At the HSE06 level, Pt on Si's site in diamond cubic Si (Fd-3m) (with the pure elements as reservoirs) (remark: not converged with the cell's size; a hybrid suits this metal reservoir poorly; not checked against measurements) shows a formation energy ΔE$_{f}$ with the Fermi level at the center of the bandgap of 0.47 eV, an equilibrium charge state for a mid-gap Fermi level of 0.00 e and a defect formation energy ΔH$_{D}$,q (q = 0, E$_{F}$ = E$_{V}$) of 0.47 eV. According to PBEsol with a finer k-mesh on r2SCAN+rVV10 geometries, a Pca21 HfO$_{2}$(001) capacitor with NiO$_{2}$-terminated LaNiO$_{3}$(001) electrodes under short-circuit boundary conditions (8 cation planes thick, cubic perovskite LaNiO3 strained to fit the film, abrupt single-domain model, polarization counted from cubic fluorite) (remark: the same calculation in HSE06 missed its lab check; the electrode is strained by up to 6.6%; an electrode reconstructed; a band edge is near the Fermi level in r2SCAN+rVV10, so carriers may spill into the film) has an electron Schottky barrier height with polarization pointing away from the interface of 4.26 eV, an electron barrier Φ$_{e}$ at the interface with positive bound polarization charge of 4.08 eV, a hole Schottky barrier height with polarization pointing away from the interface of 0.11 eV and an E$_{F}$ − E$_{V}$ at the interface that the polarisation points towards of 0.29 eV. At the HSE06 on r2SCAN geometries level, a Ga atom (neighbours O at 1.83, 1.85 and 1.86 Å; H at 1.69 Å; nearest metal In at 2.97 Å; 1.69 Å from the defect) at an O vacancy holding two H (charge +2; as one H on metal and a hydroxyl; the missing O was bonded to 2 In, 1 Ga and 1 Zn; nearest metals Ga at 1.9 Å, In at 2.2 Å, In at 2.6 Å, Zn at 2.6 Å and Zn at 3.5 Å) in amorphous InGaZnO4 of low density (4.75 g/cm³) (remark: such values missed their lab check; a learned potential made the glass) shows a nuclear quadrupole coupling constant C_Q of ⁷¹Ga of 16.4 MHz and an EFG asymmetry parameter η of 0.20. According to optB88-vdW//r2SCAN+rVV10, the reaction N-H* + GeCl4 → N-GeCl3* + HCl on a-Si$_{3}$N$_{4}$ surface bearing 4.3 NH$_{2}$ groups and 4.3 NH groups per nm² (1.16 nm² supercell) (remark: r2SCAN+rVV10 missed its lab check on barriers; its edge-sharing tetrahedra may be unusually reactive; one patch of a glass that a learned potential made; the slab has a lower form) has a ΔE$_{TS}$ (vs. separated reactants) of -0.45 eV. At the ωB97M-V//ωB97X-D3(BJ) level, the dissociation of CH$_{3}$OO into OCH$_{3}$ and O in the gas phase (parent molecule: methylperoxyl radical) (remark: not checked against measurements) shows a bond strength (BDE, 0 K) of 2.63 eV. At the r2SCAN+rVV10//rev-vdW-DF2 level, the reaction SiCl2F* → SiClF* + Cl* on Si-terminated NiSi2(111) (remark: the same calculation in rev-vdW-DF2 missed its lab check) shows a reaction barrier measured from the adsorbed reactant of 0.93 eV. At the r2SCAN level, cleavage on the (110) plane of IrAl (Pm-3m) (cut between atomic planes 2.12 Å apart, with Ir and Al outermost on both sides) shows a surface broken bond density D$_{b}$ of 63.2 per nm² and a constrained (uniaxial-strain) modulus M normal to the plane of 428 GPa. At the rev-vdW-DF2//r2SCAN+rVV10 level, MoO2Cl2 adsorbed on a full inhibitor layer of aniline (bound by aniline → C6H6N* + ½ H2; 4.5 per nm²), less one molecule per cell, on pristine (100) surface of TiN (1.78 nm² supercell) (remark: not checked against measurements) shows an E$_{ads}$ of the molecule (negative = bound) of -3.45 eV. At the ωB97M-V/SMD//B3LYP-D4 level, the aqueous oxidation of the Ge-Si bond of Ge(SiH3)(OH)2-SiH3 (a cluster model of SiGe) by HO2⁻ (2 further explicit waters, etchant at 1 mol/L, multistep oxidation) (remark: this method missed its lab check; the change with temperature is unreliable; another path, with a much lower barrier, may be taken instead; ωB97M-V's barriers for Ge and SiGe are far above those from measured etch rates) shows a maximum Gibbs energy rise from the reactants or any minimum to a later transition state at 80 °C of 44.5 kJ/mol and a common logarithm of the transition-state theory (TST) rate per bond per second in 1 molar etchant at 80 °C of 6.3. According to r2SCAN+rVV10, the perovskite modification of CaZrO$_{3}$ (epitaxial (001) film, -1% in-plane biaxial strain, P21/m symmetry) (remark: not checked against measurements) has an elastic strain energy relative to the stress-free state of 13.1 meV per formula unit and a mean in-plane stress σ$_{∥}$ (tension positive) of -3.3 GPa. According to r2SCAN+rVV10, a single Ir adatom on suspended single-layer 1H-MoS$_{2}$ containing one S vacancy in its upper face, at 2% biaxial tension (remark: this method missed its lab check) has a depth of the deepest binding site below the free-atom energy (positive if bound) of 5.72 eV, an energy of the transition state for crossing the sheet, with the free atom as zero of -2.52 eV, an energy relative to bulk Ir at its deepest site of 1.87 eV, an energy change on moving one Ir atom from the bulk to the transition state for crossing the sheet of 5.06 eV, an energy at the most stable site relative to an adatom on the pristine sheet of -2.40 eV and a relative energy of the pass-through transition state (zero: adatom on pristine sheet) of 0.80 eV. At the transition-state theory on ωB97M-V//r2SCAN+rVV10 level, the reaction [C6H6N]* + Hf(MeCp)2Me(OMe) → Me* + [C6H6N]Hf(MeCp)2(OMe) (Hf(MeCp)2Me(OMe) = methoxo(methyl)bis(methylcyclopentadienyl)hafnium) at a full inhibitor layer of aniline (bound by aniline + OH* → C6H6N* + H2O; 4.2 per nm²) on non-crystalline HfO$_{2}$ with 6.7 surface OH groups per square nanometer (surface cell area 1.19 nm², p = 10 Pa) (remark: not checked against measurements; a higher saddle may lie on the way; from a constrained structure, not a true saddle; one patch of a glass that a learned potential made; with estimated vibrations) shows a log₁₀ of the net reaction rate per surface site (s⁻¹) at 150 °C, side reactions ignored of -23.7, a log₁₀ of the net reaction rate per surface site (s⁻¹) at 250 °C, side reactions ignored of -19.9 and a log₁₀ of the net reaction rate per surface site (s⁻¹) at 350 °C, side reactions ignored of -17.4.